First-principles data

r2SCAN+rVV10 run on BaCuP (space group P213) finished: net magnetic moment μ = 0.00 Bohr magnetons per atom
r²SCAN run on trigonal BaMg(SO4)2 (space group P-3, #147) finished: net magnetic moment μ = 0.00 Bohr magnetons per atom
r²SCAN run on Sc4TaN5 (space group R-3m) finished: net magnetic moment μ = 0.00 Bohr magnetons per atom
r²SCAN run on tetragonal barium lanthanum hydride BaLa2H6 (space group I4/mmm, #139) finished: net magnetic moment μ = 0.06 Bohr magnetons per atom
r²SCAN run on trigonal lanthanum manganese iodide La9Mn2I8 (space group P-3m1, #164) finished: net magnetic moment μ = 0.00 Bohr magnetons per atom
r²SCAN run on hexagonal intermetallic LuPt2Sn (space group P6_3/mmc, #194) finished: net magnetic moment μ = 0.00 Bohr magnetons per atom
r2SCAN+rVV10 run on tetragonal LiRaSeF (space group P4/nmm, #129) finished: net magnetic moment μ = 0.00 Bohr magnetons per atom
GGA-PBE run on tetragonal intermetallic LaCuAl3 (space group I4mm, #107) finished: net magnetic moment μ = 0.00 Bohr magnetons per atom
r2SCAN+D4 run on monoclinic SiHI2F (space group P2_1/m, #11) finished: net magnetic moment μ = 0.00 Bohr magnetons per atom
r²SCAN run on tetragonal cesium sodium lead telluride Cs2Na2PbTe4 (space group P4_2/mcm, #132) finished: net magnetic moment μ = 0.00 Bohr magnetons per atom
r²SCAN run on orthorhombic silver iodide AgI (space group Pmmn, #59) finished: net magnetic moment μ = 0.00 Bohr magnetons per atom
r²SCAN run on Sr2Bi3 (space group Pnna) finished: net magnetic moment μ = 0.00 Bohr magnetons per atom
r2SCAN+rVV10 run on tetragonal Be11C4N2 (space group P-4m2, #115) finished: net magnetic moment μ = 0.00 Bohr magnetons per atom
r2SCANh run on chalcopyrite NaPN2 (space group I-42d) finished: net magnetic moment μ = 0.00 Bohr magnetons per atom
HSEsol run on TlCu2Te2 (space group I4/mmm) finished: net magnetic moment μ = 0.00 Bohr magnetons per atom
r2SCAN+U run on rhombohedral cobalt thorium bromide CoThBr6 (space group R3, #146) (remark: the magnetic order is undecided) finished: net magnetic moment μ = 0.38 Bohr magnetons per atom
r2SCAN+U run on monoclinic Cs3CoO3(O2) (space group C2/m, #12) finished: net magnetic moment μ = 0.00 Bohr magnetons per atom
GGA-PBE run on hexagonal hafnium nickel rhodium silicide HfNiRhSi (space group P6_3mc, #186) finished: net magnetic moment μ = 0.00 Bohr magnetons per atom
HSEsol run on cubic cesium palladium chloride Cs2PdCl6 (space group Fm-3m, #225) finished: net magnetic moment μ = 0.00 Bohr magnetons per atom
HSE run on CsHg2F6 (space group P4/mmm) finished: net magnetic moment μ = 0.00 Bohr magnetons per atom
r²SCAN run on cubic intermetallic Ho4OsCd3 (space group Im-3m, #229) (remark: 4f moments left out) finished: net magnetic moment μ = 0.00 Bohr magnetons per atom
r²SCAN run on hexagonal thulium silver germanide Tm2AgGe3 (space group P6/mmm, #191) (remark: 4f moments left out) finished: net magnetic moment μ = 0.00 Bohr magnetons per atom
GGA-PBE run on NaInSe2 (space group R-3m) finished: net magnetic moment μ = 0.00 Bohr magnetons per atom
r²SCAN run on tetragonal thorium copper germanide ThCu2Ge2 (space group I4/mmm, #139) finished: net magnetic moment μ = 0.00 Bohr magnetons per atom
r²SCAN run on cubic intermetallic Mn3Ni8Al5 (space group Pm-3m, #221) finished: net magnetic moment μ = 0.89 Bohr magnetons per atom
r2SCAN+rVV10 run on monoclinic potassium copper iodide KCuI2 (space group C2/m, #12) finished: net magnetic moment μ = 0.00 Bohr magnetons per atom
r2SCAN+U run on monoclinic SrCoGeO4 (space group Cc, #9) finished: net magnetic moment μ = 0.00 Bohr magnetons per atom
r²SCAN run on tetragonal cesium palladium antimonide Cs2PdSb2 (space group P4/mmm, #123) finished: net magnetic moment μ = 0.00 Bohr magnetons per atom
r²SCAN run on tetragonal chromium gallium silicide Cr5GaSi2 (space group I4/mcm, #140) (remark: the magnetic order is undecided) finished: net magnetic moment μ = 0.15 Bohr magnetons per atom
r2SCAN+rVV10 run on trigonal Ag3Bi2O6Cl (space group P-31m, #162) finished: net magnetic moment μ = 0.00 Bohr magnetons per atom
r2SCAN+rVV10 run on monoclinic cesium titanium sulfide Cs2TiS4 (space group C2/c, #15) finished: net magnetic moment μ = 0.00 Bohr magnetons per atom
r²SCAN run on rhombohedral cesium bismuth fluoride CsBiF6 (space group R-3, #148) finished: net magnetic moment μ = 0.00 Bohr magnetons per atom